BaAu₂Si₂ (Fddd, no. 70) was studied in r²SCAN, where its interband ε2 averaged over 800–2500 nm equals 30.
Within r²SCAN, Y4Cu2Ga5 (P2/m) is found to have an imaginary dielectric function ε2 (interband only) at 0.5 eV of 71, an imaginary dielectric function ε2 (interband only) at 0.75 eV of 47, an imaginary dielectric function ε2 (interband only) at 1 eV of 34, an imaginary dielectric function ε2 (interband only) at 1.25 eV of 24, an imaginary dielectric function ε2 (interband only) at 1.5 eV of 20 and an imaginary dielectric function ε2 (interband only) at 2 eV of 15.
Ti₂TcGa (P4/mmm, no. 123) was studied in r²SCAN, where its real part of the dielectric function at 633 nm equals 19 and its imaginary part of the dielectric function at 633 nm equals 25.
IrPd₂Pt₉ (P4/mmm, no. 123) was studied in r²SCAN, where its Ir–Pt nearest-neighbor distance equals 2.75 angstrom, its shortest Pt–Pt distance equals 2.75 angstrom and its Pd–Pt nearest-neighbor distance equals 2.77 angstrom.
Within r²SCAN, WMoRuRh (Pmmm, no. 47) is found to have a principal component of the electric field gradient at the ruthenium site of 1.11 ×10²¹ V/m², a ηQ(Ru) of 0.70, a Ru quadrupolar coupling magnitude of 12.4 MHz, a maximum ruthenium nuclear quadrupole resonance (NQR) frequency of 3.44 MHz, a principal component of the electric field gradient at the rhodium site of 1.89 ×10²¹ V/m² and a ηQ(Rh) of 0.04.
ErMnGe (Pnma, no. 62) was studied in r²SCAN, where its plasma energy equals 1.96 eV, its vF,rms equals 1.91 ×10⁵ m/s, its ρ·λ equals 25.8 ×10⁻¹⁶ Ω m², its minimum plasma energy ħω_p equals 1.79 eV, its ωp,max equals 2.26 eV and its resistivity scaling figure of merit ρλ for the best axis equals 18.9 ×10⁻¹⁶ Ω m².
Within r²SCAN, YbZn2P2 (P-3m1) is found to have a real part of the dielectric function at 633 nm of 11 and an imaginary part of the dielectric function at 633 nm of 4.7.
Within r2SCAN+rVV10, Sr₂ZnAs₂ (P6̄m2, no. 187) is found to have an absorption cross section per unit volume of a small sphere in water from 400 to 700 nm of 10 μm²/μm³ and an absorption cross section per unit volume of a small sphere in water from 700 to 1350 nm of 3.2 μm²/μm³.
Within r2SCAN shifted to the HSE06 gap, KCuPO₄·H₂O (P2₁/c, no. 14) is found to have a refractive index at 30° from [001] at a wavelength of 589 nm of 1.59, a refractive index for 589 nm light polarised at an angle of 27° to the a-axis of 1.67 and a n (E ∥ b, λ = 589 nm) of 1.68.
Within r²SCAN, Pa₆C₅H (C2/m, no. 12) is found to have a 450 nm reflectance of 46 %, a 550 nm reflectance of 50 %, a 633 nm reflectance of 49 % and a 650 nm reflectance of 48 %.
MoO₃·H₂O (P1̄, no. 2) was studied in HSE, where its calculated smallest direct gap equals 4.75 eV and its calculated electronic band gap Eg with SOC included equals 4.67 eV.
FeIrGa (P6̄2m, no. 189) was studied in HSE, where its calculated bandgap equals 0.00 eV.
Within r2SCAN+rVV10, NdY₂In₃Se₆ (C2/m, no. 12) is found to have an Y–Se nearest-neighbor distance of 2.87 angstrom, a Nd–Se nearest-neighbor distance of 2.94 angstrom and an In–Se nearest-neighbor distance of 3.22 angstrom.
Within r2SCAN+rVV10, Cs3AgSe (P21/m) is found to have a mean atomic volume of 42.4 Å³ per atom.
Mn₂CoNi₉ (P4/mmm, no. 123) was studied in r²SCAN, where its mean atomic volume equals 11.0 Å³ per atom.
Sc₈PTe₃S₃ (R3̄m, no. 166) was studied in r²SCAN, where its S quadrupolar coupling magnitude equals 1.32 MHz and its maximum sulfur nuclear quadrupole resonance (NQR) frequency equals 0.699 MHz.